According to PBEsol, a 2D slab of ordered GeS0.5Se1.5 has an energy of formation of -0.2 eV/atom.
At the DD-r²SCANH level, lanthanum copper oxyselenide (space group P4/nmm, #129) shows a calculated smallest direct gap of 2.913 eV. As measured, it has a band gap of 2.8 eV (ZrCuSiAs type).
According to PET-MAD-S 1.6 (machine-learned potential), ordered Ga0.375Al0.625As (space group P1, #1) has a volume of 23 Å³/atom.
According to LDA, CoNi3Se4 (space group P-43m, #215) ((110) biaxial strain, ε = -1%) has a net moment of 0.1 μB/atom.
According to HSE06, Ge3Se5Sn3Te (space group P4mm, #99) (+1.6% equibiaxial strain in (001), other strain components zero) has a mean distance to the nearest neighbour of 2.711 Å, a shortest distance from Te to its first shell of neighbours of 2.813 Å and a longest distance from Te to its first shell of neighbours of 3.289 Å.
At the HSE06 level, Li4OBr2 (space group I4/mmm) shows a volume of 15 Å³/atom.
At the PET-OMat-S (machine-learned potential) level, Fe2PtAlC (space group P4/mmm) shows a volume of 12 Å³/atom.
At the PBEsol+DMFT level, MnB2 (space group P6/mmm) (-1.2% uniaxial strain along [0001]) shows a largest lasting moment of a d shell in the paramagnet of 1.494 μB and a largest instantaneous moment of a d shell of 2.291 μB.
According to r²SCAN, ST12 germanium ((100) biaxial strain, ε = -1.5%) has an onset of strong absorption (10 per μm) of 1.400 eV, a reflectance at 589 nm of 58.99 %, a refractive index at 589 nm of 6.361, an extinction coefficient at 589 nm of 2.804, a refractive index at 193 nm of 0.906 and an extinction coefficient at 193 nm of 2.544. As measured, unstrained Ge (diamond, Fd-3m) has a refractive index of 3.99.
At the r²SCAN level, AcCoO6Ru (space group P-31c, #163) shows a density of states within about 0.4 eV of the Fermi level of 0.321 states/eV per atom, a spin polarisation near the Fermi level of 92.51 %, a largest spin moment on one atom of 1.668 μB and an energy relative to the P312 order of -0.321 meV/atom.
According to r²SCAN, CrCu2Se4Si (space group I-42m, #121) has a lattice constant a of 5.735 Å, a lattice constant c of 10.46 Å, a density of 5.047 g/cm³ and a mean distance to the nearest neighbour of 2.353 Å.
At the PBEsol level, D022-Mn3Ga (space group I4/mmm) (remark: not the ground state) shows an energy of formation of 0.0 eV/atom.